{"formula": "the Σ7 (312) twin boundary in B20 CoSi", "xc": "LDA + Landauer transport", "remark": "the same calculation in r2SCAN missed its lab check on pure metals' clean boundaries; sensitive to the cell, as the crystal has few channels; its magnetic state is unsure", "specific resistance [fΩ m²]": 31.1, "R̄ [%]": 71.1, "Landauer conductance per unit cross-sectional area [×10¹⁵ S/m²]": 0.02284}
{"formula": "β-Si3N4(10-10) with 4.5 NH2 and 4.5 NH per nm²", "case": "surface N atom (bonded to 2 H and Si, and to Hf of the adsorbate; donating an H bond to N; level with the adsorbate-free surface's top heavy atom) beside the adsorbed product of the step N-H* + Hf(NMe2)4 → N-Hf(NMe2)3* + HNMe2, coverage 0.76 per nm²", "xc": "r2SCAN on r2SCAN+rVV10 geometries", "remark": "the product may have lower forms", "ground-state q_Bader(N) [e]": -1.69, "Bader charge of N with the core hole (hole charge included) [e]": -1.48}
{"formula": "gas-phase dissociative electron attachment e⁻ + isoprene → CH3CCH2⁻ + C2H3", "case": "parent molecule: 2-methyl-1,3-butadiene", "xc": "PBE0-D3(BJ)//ωB97X-D3(BJ)", "remark": "not checked against measurements", "thermodynamic energy threshold E_thr at 0 K [eV]": 4.23}
{"formula": "ferroelectric Pca2_1 ZrO2(001) film sandwiched between V-terminated VN(111) electrodes under short-circuit conditions", "case": "8 cation planes thick, rock-salt VN strained to fit the film, abrupt single-domain model, polarization counted from cubic fluorite", "xc": "r2SCAN+rVV10", "remark": "not checked against measurements", "average out-of-plane polar displacement of cations relative to anions in the bulk [Å]": 0.29}
{"formula": "Ru1 Si1", "sg": "Pm-3m", "case": "unsupported 1.9-nm-thick nanosheet with (100) faces, made, 13 atomic layers, both faces Si-terminated, 300 K, current along [011]", "xc": "PBEsol on rescaled r2SCAN geometries", "remark": "not checked against measurements", "conductance per unit width in the ballistic limit [G₀/nm]": 15.5, "ballistic conductance normalised to cross-sectional area [×10¹⁵ S/m²]": 0.634, "per-area ballistic conductance ratio (G/A)/(G/A)_bulk": 1.40, "ratio of electrical conductivity to that of the bulk for a common constant relaxation time": 0.771}
{"formula": "N-doped antipolar Pbca HfO2 (6.25% of anion sites) with charge-compensating vacancies on 3.12% of the O sites", "case": "stress-free, Hf32O58N4 cell", "xc": "r2SCAN+rVV10", "remark": "not checked against measurements", "E − E_Pca2_1 [meV per formula unit]": -3.1}
{"formula": "4H-SiC", "sg": "P6_3mc", "case": "fluorine–vacancy defect pair (F_C–V_Si), in its lowest form at each charge", "xc": "DD-r2SCAN", "remark": "its two charges lie on unlike sites or axes; not checked against measurements", "charge-state transition level (1+/0) referenced to the VBM [eV]": 1.91, "d(E_T − E_V)/dp, +1/0 level [meV/GPa]": 4, "pressure coefficient of E_C − ε(+1/0) [meV/GPa]": -1}
{"formula": "polar o-ZrO2 with 6.25% of the cations replaced by Y and 1.56% of the O sites left vacant as compensation", "case": "(111) film at +1% biaxial strain, one quasi-random Zr30Y2O63 cell, uniform polarization reversal with the polar and spacer layers swapping roles", "xc": "PBEsol", "remark": "not checked against measurements", "energy barrier for polarization reversal [meV per formula unit]": 26.4, "E_reversed − E_initial (dopants fixed in place) [meV per formula unit]": 13.6, "P_s along c (ΔP/2) [μC/cm2]": 45.6}
{"formula": "breakdown of CH3NH already adsorbed on ruthenium (0001) into CH3* and NH*", "xc": "r2SCAN+rVV10//rev-vdW-DF2", "remark": "the same calculation in rev-vdW-DF2 missed its lab check", "intrinsic activation energy of the surface step, from the adsorbed reactant [eV]": 1.32}
{"formula": "In1 P1", "sg": "F-43m", "case": "ordered Ga-for-In substitution (1 per 8 In sites), neutral In7GaP8 cell of symmetry F-43m, in shear on (111) along [11-2], other stresses relaxed", "xc": "r2SCAN", "relative volume change at 1.4% shear strain [%]": 0.0, "relative volume change at 3.5% shear strain [%]": 0.0, "relative volume change at 7% shear strain [%]": -0.1, "relative volume change at 10.5% shear strain [%]": -0.3, "relative volume change at 14% shear strain [%]": -0.6, "relative volume change at 17.5% shear strain [%]": -0.9}
{"formula": "gaseous Te(OH)(OEt)", "case": "name: ethoxo(hydroxo)tellurium", "xc": "binary-encounter-Bethe (BEB) theory on Hartree-Fock orbitals with an ωB97M-V threshold", "remark": "not checked against measurements", "electron-impact total ionization cross section (TICS) at 70 eV [Å²]": 12.9, "electron-impact total ionization cross section (TICS) at 100 eV [Å²]": 12.6, "electron-impact total ionization cross section (TICS) at 200 eV [Å²]": 10.1, "electron-impact total ionization cross section (TICS) at 500 eV [Å²]": 6.00, "electron-impact total ionization cross section (TICS) at 1000 eV [Å²]": 3.65}
{"formula": "underdense amorphous InGaZnO4 of density 5.24 g/cm³", "case": "H atom (neighbours Ga at 1.63 Å (which has 3 O), Zn at 1.81 Å (3 O); nearest O at 2.84 and 2.85 Å) at an O vacancy holding two H (charge +2; as one H on metal and a hydroxyl; the missing O was bonded to 1 In, 1 Ga and 1 Zn; nearest metals Ga at 1.6 Å, Zn at 2.0 Å, Zn at 3.0 Å, In at 3.0 Å and In at 3.6 Å)", "xc": "r2SCAN", "remark": "such values missed their lab check, which had only other elements; a learned potential made the glass", "²H NMR quadrupolar coupling parameter C_Q [MHz]": 0.073, "η_Q": 0.20}
{"formula": "regular Al-O bond near the interface of orthorhombic Hf0.5Zr0.5O2(100) on amorphous Al2O3", "case": "1.1 Å into the amorphous Al2O3 from interface 1, total charge 0, reaction: Al-O + H2 → Al-H + H-O", "xc": "r2SCAN + transition-state theory with a kT/h prefactor", "remark": "one path at one site in one model; an end point may not be fully relaxed; not checked against measurements", "lg(k_f/s⁻¹), ZPE-corrected, at 125 °C": 3.7, "lg(k_f/s⁻¹), ZPE-corrected, at 400 °C": 7.7, "log10 k_−1 (k_−1 in s⁻¹, reverse step, ZPE-corrected) at 125 °C": 8.3, "log10 k_−1 (k_−1 in s⁻¹, reverse step, ZPE-corrected) at 400 °C": 10.4}
{"formula": "Ge(100)-(2×1), with one H on each dimer atom", "case": "band of the bend of GeH bonded to three Ge (10 modes per cell) at the reacting site before the step Ge-H* + Hf(NEtMe)4 → Ge-Hf(NEtMe)3* + HNEtMe, 1.3 nm² cell", "xc": "rev-vdW-DF2", "remark": "not checked against measurements", "infrared band strength per cell for out-of-plane polarisation [km/mol]": 1.4}
{"formula": "AlCl3 adsorbed at the bare (001) face of monoclinic HfO2", "case": "coverage 0.95 per nm², reacted: split into AlCl2 (on Hf and O) and Cl (on Hf), 1 Al-Cl bond opened", "xc": "rev-vdW-DF2//r2SCAN+rVV10", "remark": "not checked against measurements; counts from the monomer, though the vapour can be largely dimers; the surface is metastable, as it has a lower form; other products may be lower", "adsorption energy of the reacted state relative to the gas-phase molecule (negative if exothermic) [eV]": -4.39}
{"formula": "breakdown of CH3CH already adsorbed on iridium (111) into CH3* and CH*", "xc": "harmonic transition-state theory on optB88-vdW//rev-vdW-DF2", "remark": "the same calculation in rev-vdW-DF2 missed its lab check on barriers", "log10(k_f/s⁻¹) at 200 °C": 3.0, "log10(k_f/s⁻¹) at 300 °C": 4.7, "log10(k_f/s⁻¹) at 400 °C": 6.0, "log10 of the reverse rate constant in s⁻¹ at 300 °C, per site at unit coverages": -0.2}
{"formula": "Ga1 N1", "case": "substitutional arsenic on the gallium site, neutral, 1e20 defects/cm³, averaged over directions", "xc": "HSE06 (partly with r2SCAN force constants) + T-matrix and Boltzmann transport", "remark": "the same calculation in r2SCAN missed its lab check", "lattice thermal conductivity κ_L at 300 K for a boundary mean free path of 20 nm [W m-1 K-1]": 16.3, "lattice thermal conductivity κ_L at 300 K for a boundary mean free path of 100 nm [W m-1 K-1]": 34.6, "lattice thermal conductivity κ_L at 300 K for a boundary mean free path of 1000 nm [W m-1 K-1]": 63.5}
{"formula": "monoclinic Ga2O3", "case": "substitutional sulfur on the oxygen site, charge +2, on the O site with 3 Ga at 1.84 to 1.94 Å, atom: O with 1 S at 1.69 Å and 2 Ga at 1.95 to 2.19 Å, 1.7 Å from the defect", "xc": "r2SCAN ΔSCF", "remark": "such values missed their lab check", "O 1s binding energy shift with respect to the corresponding site in the pristine bulk [eV]": 2.53, "O 1s XPS chemical shift vs. the mean of all oxygen sites in the defect-free crystal [eV]": 2.30, "O 1s initial-state CLS vs. the equivalent site in defect-free bulk [eV]": 2.76, "final-state contribution to the O 1s core-level shift relative to the same site in the perfect crystal [eV]": -0.23}
{"formula": "S segregated at the Σ9 (114)[1-10] symmetric tilt grain boundary in bcc Mo", "case": "one solute atom per 0.84 nm²", "xc": "r2SCAN", "remark": "only its sign was checked against measurements", "Rice-Wang ΔW_sep per solute, no solute migration to a better surface site after cleavage (< 0 embrittling) [eV]": -1.59, "change in the Griffith work of interfacial separation due to the solute (solute left at the site where cleavage finds it) [J/m^2]": -0.30}
{"formula": "single gas-phase pair of neutral Ge and Se atoms", "case": "lowest electronic state found, classical scattering by the repulsive part of the potential, Ge striking Se at rest, by laboratory energy", "xc": "scalar-relativistic r2SCAN", "remark": "not checked against measurements", "S_n(E = 192 eV) [eV Å²]": 373, "S_n(E = 576 eV) [eV Å²]": 699, "S_n(E = 1920 eV) [eV Å²]": 1310, "S_n(E = 5759 eV) [eV Å²]": 2040}
{"formula": "aqueous cleavage of the Ge-O bond of Ge(OH)3-OSiH3 (a cluster model of SiGe's oxide) by HF2⁻ with NH4⁺", "case": "3 further explicit waters, etchant at 1 mol/L, its parts already together, associative path", "xc": "ωB97M-V/SMD//B3LYP-D4", "remark": "this method missed its lab check; the change with temperature is unreliable; the vibrations don't confirm a saddle", "largest free energy barrier at 80 °C measured from the reactants or any preceding minimum [kJ/mol]": 40.4, "log₁₀(k_TST/s⁻¹) per bond (80 °C, [preassociated etchant] = 1 M)": 6.9}
{"formula": "amorphous In-Zn-O with In:Zn = 1:5", "case": "In atom (bonded to 5 O; 2.91 Å from the defect) at interstitial H (charge +1; as a hydroxyl; nearest metals Zn at 2.3 Å, Zn at 2.4 Å, Zn at 2.4 Å, Zn at 2.5 Å and Zn at 2.9 Å)", "xc": "LAK on r2SCAN geometries", "remark": "such values missed their lab check, which had only other elements; a learned potential made the glass; includes a lasting rearrangement of the glass; the sign means little, as η is near 1", "¹¹⁵In quadrupolar coupling constant C_Q [MHz]": -73}
{"formula": "(CH3)3CN* → CH3C(CH3)N* + CH3* on the Si-terminated (10-11) surface of hexagonal MoSi2", "xc": "RPBE//rev-vdW-DF2", "remark": "not checked against measurements", "surface reaction energy ΔE, each adsorbate in its own cell [eV]": -0.47}
{"formula": "anatase polymorph of TiO2 doped substitutionally with 1 Sr (for Ti) and interstitially with 2 H per 16 formula units", "case": "lowest arrangement found, stress-free, space group C2", "xc": "r2SCAN+rVV10", "remark": "not checked against measurements", "average length of the bonds to titanium [Å]": 1.940, "shortest Ti–X bond (X = any bonded atom) [Å]": 1.795, "effective coordination number (ECN) of titanium": 5.7, "largest titanium shift from the ideal position [Å]": 0.22, "average length of the bonds to strontium [Å]": 2.388, "shortest Sr–X bond (X = any bonded atom) [Å]": 2.375}
{"formula": "W", "sg": "Im-3m", "case": "randomly distributed C interstitials, 12.0 per 100 lattice sites", "xc": "PBEsol", "rms displacement u_rms of atoms from their lattice sites [Å]": 0.22, "largest principal strain against the perfect crystal at equal volume (in any cell, uncertain by up to 2 points) [%]": 1.9, "average number of W neighbors per interstitial atom": 6}
{"formula": "Al1 Co1", "sg": "Pm-3m", "case": "oxygen interstitial, most stable site, O next to 2 Co and 4 Al", "xc": "r2SCAN", "remark": "run without spin, though r2SCAN would give the crystal moments", "shortest O-Co interatomic distance [Å]": 1.81, "shortest O-Al interatomic distance [Å]": 1.99, "shortest distance from O to any Co site of the undistorted host lattice [Å]": 1.41}
{"formula": "the aqueous cleavage of the Hf-N bond of Hf(OH)3-NH2 (a cluster model of the oxidised surface of a nitride of Hf) by HF", "case": "3 further explicit waters, etchant at 1 mol/L, a path on which the metal first binds the new group", "xc": "DLPNO-CCSD(T)/CBS//B3LYP-D4 plus ωB97M-V/SMD solvation", "remark": "this method missed its lab check; includes the metal's uptake of water; the metal may hold too few waters", "ΔG of the reactant complex vs. separated reactants (25 °C) [kJ/mol]": -113.7, "Gibbs free energy of the first transition state (Hf-F bond formation) relative to the separated reactants at 25 °C [kJ/mol]": -70.8, "free energy at 25 °C of the intermediate with the bond unbroken and a new non-aqua ligand on the metal centre, relative to the isolated reactants [kJ/mol]": -157.8, "G(TS2) − G(separated reactants) for the Hf–N bond-breaking step at 25 °C [kJ/mol]": -98.1, "Gibbs free energy change from the separated reactants to the product complex at 25 °C [kJ/mol]": -146.7}
{"formula": "an adatom of Fe on free-standing monolayer 2H-WSe2", "xc": "HSE06", "preferred charge state when the Fermi level lies at the middle of the band gap [e]": 1, "most positive thermodynamically stable charge [e]": 1, "lowest stable charge state [e]": 0.00}
{"formula": "non-crystalline Si4O5N2", "case": "one HF molecule, at one cell's lowest site, centred 2.52 Å from the nearest atom of the undisturbed glass, closest contact H to O 1.62 Å", "xc": "r2SCAN on r2SCAN+rVV10 geometries", "remark": "not checked against measurements; a learned potential made the glass; for the intact gas, which may also react with the glass", "binding energy of the dissolved species in the host (free gas as zero, negative if bound) [eV]": -0.50}
{"formula": "an isolated pair of neutral Sr and Sn atoms", "case": "lowest electronic state found, head-on collision, by centre-of-mass energy", "xc": "scalar-relativistic CCSD(T)", "remark": "not checked against measurements", "distance of closest approach r_0 at E = 1000 eV [Å]": 0.693, "distance of closest approach r_0 at E = 3000 eV [Å]": 0.4866}
{"formula": "Rh", "sg": "Fm-3m", "case": "randomly distributed H interstitials, 12.0 per 100 lattice sites", "xc": "r2SCAN on PBEsol geometries", "approx. Rh share of PDOS(E_F) [%]": 100, "approx. H share of PDOS(E_F) [%]": 0.0}
{"formula": "single gas-phase pair of neutral P and Bi atoms", "case": "lowest electronic state found, relative to the separate atoms", "xc": "scalar-relativistic MP2", "remark": "not checked against measurements; lacks spin-orbit coupling, which matters here", "interatomic potential energy U(r) at r = 1 Å [eV]": 154.8, "interatomic potential energy U(r) at r = 1.1 Å [eV]": 101.7, "interatomic potential energy U(r) at r = 1.2 Å [eV]": 67.70, "interatomic potential energy U(r) at r = 1.3 Å [eV]": 44.91, "interatomic potential energy U(r) at r = 1.4 Å [eV]": 29.20, "interatomic potential energy U(r) at r = 1.5 Å [eV]": 18.22}